Calculated properties

## tantalum (110) surface, bare before adsorption, with 26.1 × 10¹⁴ O atoms/cm² adsorbed, removal of one surface atom as TaO2(g), cell area 0.92 nm²
rev-vdW-DF2//r2SCAN+rVV10 results
remark: not checked against measurements; a rebuilt layer, which a real surface needn't reach; an upper bound
ΔE$_{removal}$ at the most favorable site found, with any ligands drawn from the surface: 6.02 eV

## polar orthorhombic (Pca21) HfO$_{2}$ with Y on 6.25% of the cation sites and P on 6.25% of the cation sites, σ = 0, Hf$_{28}$Y$_{2}$P$_{2}$O$_{64}$ SQS (one configuration), monodomain, direction 1 = longest axis, direction 3 = +P defined from the fluorite structure
DFT-r2SCAN results
remark: not checked against measurements
piezoelectric coefficient d$_{33}$: -2.7 pm/V
piezoelectric coefficient d$_{31}$: -2.6 pm/V
piezoelectric coefficient d$_{32}$: -2.9 pm/V
piezoelectric coefficient d$_{15}$: -0.8 pm/V
piezoelectric coefficient d$_{24}$: 4.2 pm/V
effective d33,f of a film clamped by its substrate, along c: -4.51 pm/V

## fluorine-on-oxygen substitutional defect in In$_{2}$O$_{3}$ (amorphous), at an O site with original In–O bond lengths of 2.12, 2.15, 2.17 and 2.47 Å
DD-PBE0 results
remark: a learned potential made the glass; not checked against measurements; one site in one model; includes a lasting rearrangement of the glass
Fermi level, counted upwards from the conduction band minimum, at which the ion takes two electrons and parts into a neutral O vacancy and a distant ion (charge +1): 0.54 eV

## zinc-blende gallium monophosphide, Sb incorporated on the Ga sublattice, total magnetic moment 0 μB for q = +2 and 1 μB for q = +1
DFT-HSE06 results
(+2/+1) charge transition level above the VBM: 1.08 eV
(+2/+1) charge transition level below the CBM: 1.18 eV

## molybdenum (Mo) (Im$\bar{3}$m), ordered Ir-for-Mo substitution (1 per 16 Mo sites), neutral Mo$_{15}$Ir supercell, space group Pm-3m, uniaxial tension along [100], transverse stresses relaxed
DFT-r2SCAN results
lateral strain in the [010] direction at 1% elongation: -0.3 %
lateral strain in the [010] direction at 2.5% elongation: -0.7 %
lateral strain in the [010] direction at 5% elongation: -1.3 %
lateral strain in the [010] direction at 7.5% elongation: -2.0 %
lateral strain in the [010] direction at 10% elongation: -2.8 %
lateral strain in the [010] direction at 11.2% elongation: -3.2 %

## Si$_{2}$H$_{6}$* on Si-terminated NbSi$_{2}$(10$\bar{1}$2) precovered by CH$_{3}$* at 7.8 nm⁻², A = 1.53 nm²
RPBE//rev-vdW-DF2 results
remark: the same calculation in rev-vdW-DF2 missed its lab check on clean surfaces; the surface itself rearranges; an adsorbed state may be short-lived; it may split as it lands; may include a further rebuilding of the surface
adsorption energy, with more negative values meaning stronger binding: 0.14 eV

## wurtzite zinc monoxide, complex of a Li interstitial defect and Ag incorporated on the Zn sublattice, charge 0, Cs symmetry, local vibrational mode: the 5th highest of 6, mostly of atoms other than the defect's Li, in a phonon gap
DFT-r2SCAN results
fraction of the mode's kinetic energy on one O atom 1.83 Å from the defect Li atom: 0.50
fraction of the mode's kinetic energy on one O atom 1.82 Å from the defect Li atom: 0.11
fractional contribution to the mode kinetic energy from a Zn neighbour 2.42 Å away from the Li of the defect: 0.08
fraction of the mode's kinetic energy on a Zn atom 2.49 Å from the defect's Li atom (larger fraction of 2 such atoms): 0.07
mode kinetic energy fraction on the larger contributor of 2 nearby O atoms: 0.05
modal KE fraction (nearby O, lower value of 2): 0.03

## aqueous cleavage of the Ge-Ge bond of GeH3-GeH3 (a cluster model of germanium) by acid hydrolysis with H3O⁺, 3 more waters included explicitly, 1 mol dm⁻³ etchant, proceeds directly with no adduct
r2SCAN-D4/SMD//B3LYP-D4 results
remark: this method missed its lab check; ωB97M-V's barriers for Ge and SiGe are far above those from measured etch rates
Gibbs free energy barrier at 25 °C (largest rise from the reactants or any preceding minimum): 179.4 kJ mol⁻¹
lg(k/s⁻¹) per bond from Eyring theory at 25 °C and c(etchant) = 1 mol/L: -18.6

## regular Si-O bond near the interface of nitrided SiO$_{2}$ on Si(001), 0.9 Å into the amorphous SiO2 from interface 1, total charge 0, reaction: among the atoms of Si-O + H2O, a step that breaks O-H and forms Si-O and O-H
DFT-r2SCAN results
remark: one path at one site in one model; a more direct path may be much lower; a higher saddle may be missing; the reactants have a lower arrangement; not checked against measurements
forward reaction barrier: 2.01 eV

## wurtzite gallium mononitride (P6$_{3}$mc), complex of a Be interstitial defect and Sc incorporated on the Ga sublattice, charge state +2, Cs symmetry
PBEsol at r2SCAN's lattice results
mean Be–N distance (defect Be to 3 N neighbours): 1.670 Å

## amorphous InGaZnO4 of low density (4.75 g/cm³), In atom (bonded to 5 O; to 4 O without the defect; 2.73 Å from the defect) at interstitial H (charge +1; as a hydroxyl; nearest metals Ga at 2.4 Å, Zn at 2.6 Å, In at 2.7 Å, Ga at 3.2 Å and Zn at 3.3 Å)
HSE06 on r2SCAN geometries results
remark: such values missed their lab check, which had only other elements; a learned potential made the glass; includes a lasting rearrangement of the glass
C_Q(¹¹⁵In): -332 MHz

## unsupported 8-cation-layer (101) slab cleaved from ferroelectric o-HfO$_{2}$ (Pca21), polar axis [001], Cl-substituted surfaces, 1 O per 36 Å² on each face exchanged for 2 Cl apiece
PBEsol on r2SCAN+rVV10 geometries results
remark: not checked against measurements
E(parent bulk) − E(monoclinic P21/c bulk): 60.0 meV per cation

## single interstitial Na atom in a-W$_{36}$Si$_{14}$N$_{50}$, relaxation started from the biggest holes in the network, averaged over sites
DFT-r2SCAN results
remark: not checked against measurements; a learned potential made the glass; the glass settled further at some sites
solution energy referenced to bulk Na: -1.15 eV

## single Co adatom on α-cristobalite SiO2(101) with 4.9 single silanols per nm², unreacted on the surface
DFT-PBEsol results
remark: the same calculation in r2SCAN+rVV10 missed its lab check
−E$_{ads}$, relative to the free atom (positive for stable adsorption): 0.81 eV

## clean TiN(100) surface after addition of 8.4 O/nm², recoil ejection of TiO4 from the surface, kick along the outward normal to the entire TiO$_{4}$ group with the ligands it shares with neighbours, 1 Ti–N and 4 O–Ti surface bonds, Ti 0.25 Å beneath the top atom, cell area 0.71 nm², 0 K
DFT-r2SCAN results
pre-recoil Ti–N bond distance between the kicked species and the surface: 1.92 Å
average O-Ti bond length to the surface before the kick: 1.77 Å
mean internal Ti-O bond length of the group before the kick: 1.94 Å
group Bader charge q$_{Bader}$ before recoil: -2.05 e
Bader effective charge of the struck titanium atom before momentum transfer: 2.17 e
mean Bader charge on the bonded N neighbors before the kick: -1.44 e

## reaction Ir(EtCp)(chd)* → Ir(cyclo[CH2CHCHCHCHCH])(EtCp)* + H* on Ir(211) precovered with 7.7 NH per nm², 1.82 nm² cell, chd: 1,3-cyclohexadiene
r2SCAN+rVV10//rev-vdW-DF2 results
remark: the same calculation in rev-vdW-DF2 missed its lab check on clean surfaces' barriers; an adsorbate's ring lies on the surface, and has nearly left its metal
E$_{a}$ from the adsorbed reactant: 0.74 eV

## H interstitial in 4:1:1 (In:Ga:Sn) amorphous In-Ga-Sn oxide, sample #3, 155 atoms
HSE06 (relaxed in HSE06) + transition-state theory with r2SCAN prefactors results
remark: a learned potential made the glass; the activation energy is too high, to judge by measurements on In-Ga-Zn oxides; the highest saddle's energy is only estimated
log10 of the defect diffusivity in cm²/s, charge +1, 100 °C: -18.8
log10 of the defect diffusivity in cm²/s, charge +1, 200 °C: -15.1
log10 of the defect diffusivity in cm²/s, charge +1, 300 °C: -12.7
log10 of the defect diffusivity in cm²/s, charge +1, 400 °C: -11.0

## amorphous In-Ga oxide (In:Ga = 1:1), O atom (of a hydroxyl; neighbours Ga at 2.15 Å (which has 5 O), In at 2.16 Å (5 O), In at 2.35 Å (6 O); H at 0.979 Å; 0.98 Å from the defect) at interstitial H (charge +1; as a hydroxyl; nearest metals Ga at 2.5 Å, In at 2.6 Å, In at 2.9 Å, Ga at 3.1 Å and Ga at 3.2 Å), 1 eV broadening, energy scale calibrated to ZnO's measured peak
LAK with a full core hole on r2SCAN geometries results
remark: not checked against measurements; a learned potential made the glass
O K-edge absorption intensity at the top of peak 1 of 2 (as a cross section): 1.32 Mb
O K-edge absorption cross section at the 2nd of 2 peaks: 0.94 Mb

## 3-atom Ni cluster on the β-Si$_{3}$N$_{4}$(10$\bar{1}$0) surface with NH$_{2}$ and NH groups at 4.5 and 4.5 per nm², respectively, minimum-energy configuration found, non-reacted with the surface
rev-vdW-DF2 results
remark: the same calculation in r2SCAN+rVV10 missed its lab check; may include a change of the surface itself; an atom lies within the surface; rests on an intact structure that is metastable against reacting with the surface
reaction energy for cluster(N) → cluster(N−1) + isolated adatom, all adsorbed: 1.67 eV

## amorphous Ta3N5, reaction Ta-N + CH3OH → Ta-OCH3 + H-N of one molecule with one Ta-N bond, at one 2.09 Å bond picked as typical, with the attacked Ta bonded to 5 N, and the leaving N to 4 Ta at angles of 97°, 99° and 148° to the bond
r2SCAN+rVV10 results
remark: a learned potential made the glass; other bonds change too; the molecule splits at another bond first; the attacked bond doesn't fully break
ΔE$_{ZPE}$ for the reaction (starting from the free gas and the empty glass): 0.09 eV

## amorphous Ga2O3, one Kr atom, at one cell's bottleneck, in a ring of 6 Ga and 6 O atoms, centred 1.16 Å from the nearest atom of the undisturbed glass, closest contact Kr to O 2.64 Å
r2SCAN+rVV10 results
remark: not checked against measurements; a learned potential made the glass; bonds of the glass change; a lower path may be missing
activation energy for permeation, from the gas phase to the top of the easiest path through the glass: 5.56 eV
activation energy for diffusion, from the most stable site to the top of the easiest path through the glass: 5.09 eV
zero-point vibrational energy correction to the permeation barrier height: 0.02 eV

## the reaction chd* → cyclo[CH2CHCHCHCHCH]* + H* on Ru(0001) precovered with 1.9 (MeCp) per nm², 1.59 nm² cell, chd: 1,3-cyclohexadiene
r2SCAN+rVV10//rev-vdW-DF2 results
remark: the same calculation in rev-vdW-DF2 missed its lab check on clean surfaces' barriers; any barrier to entering the layer is left out
E$_{TS}$ relative to the gas-phase reactant: -2.21 eV

## amorphous In-Ga-Zn-O (In:Ga:Zn = 4:1:1), In atom (bonded to 6 O; 3.91 Å from the defect) at interstitial H (charge +1; as a hydroxyl; nearest metals Ga at 2.6 Å, In at 2.6 Å, In at 2.8 Å, In at 3.0 Å and In at 3.3 Å)
DFT-r2SCAN results
remark: not checked against measurements; a learned potential made the glass; the structure isn't a minimum in HSE06; includes a lasting rearrangement of the glass; without the cell's charged background, about 0.2 eV higher per unit of positive charge; with the core hole its sign may differ
initial-state In 1s core-level binding energy shift relative to the In average in the defect-free film: -0.14 eV
initial-state contribution to the In 1s binding energy shift, referenced to the same atom with no defect present: 0.18 eV

## amorphous ternary oxide containing indium and zinc in a mole ratio of 2 to 1, In atom (bonded to 6 O at 2.06 to 2.40 Å), melt-quench model no. 5, without defects
DFT-r2SCAN results
remark: such values missed their lab check, which had only other elements; a learned potential made the glass; the sign means little, as η is near 1
C_Q(¹¹⁵In): 230 MHz
asymmetry parameter η of the electric field gradient tensor: 0.99